Computed values

compound, space group, case, theory, result
LuRh3B2, P6/mmm, -, DFT (r2SCAN), "density of states within about 0.2 eV of the Fermi level 0.366 states/eV per atom; Drude plasma energy (mean over directions) 4.959 eV; Drude plasma energy (in the basal plane) 2.750 eV; Drude plasma energy (along c) 7.659 eV; resistivity times mean free path, ρλ (mean over directions) 12.61 10⁻¹⁶ Ω m²; resistivity times mean free path, ρλ (in the basal plane) 32.77 10⁻¹⁶ Ω m²"
CaPtMnSi2, I-4m2, -, DFT-LDA, density of states within about 0.2 eV of the Fermi level 0.671 states/eV per atom; spin polarisation near the Fermi level -30.78 %; largest spin moment on one atom 0.745 μB
trigonal W2CuCS2, P3m1, -, TPSS, density of states within about 0.2 eV of the Fermi level 0.510 states/eV per atom
hexagonal SrCuGe, P-6m2, -, DFT (PBEsol), "density of states within about 0.2 eV of the Fermi level 0.608 states/eV per atom; mean Fermi velocity 4.754 10⁵ m/s; Drude plasma energy (mean over directions) 4.739 eV; Drude plasma energy (in the basal plane) 5.575 eV; Drude plasma energy (along c) 2.280 eV; resistivity times mean free path, ρλ (mean over directions) 14.13 10⁻¹⁶ Ω m²"
orthorhombic Sc3AlC, Cmmm, -, hybrid DFT (HSE06), density of states within about 0.2 eV of the Fermi level 0.339 states/eV per atom
orthorhombic NiAu2CuSn2, Immm, +2.25% uniaxial strain along [001], vdW-DF2, density of states within about 0.2 eV of the Fermi level 0.541 states/eV per atom
B2 CoAl, Pm-3m, "+3% biaxial strain in the (111) plane, other dimensions held", HSE03, "density of states within about 0.2 eV of the Fermi level 0.249 states/eV per atom; mean Fermi velocity 3.201 10⁵ m/s; energy relative to the unstrained cell 29.71 meV/atom; mean in-plane stress, positive in tension 13.26 GPa"
orthorhombic IrAgCu2Al4, Cmm2, -, WC, density of states within about 0.2 eV of the Fermi level 0.285 states/eV per atom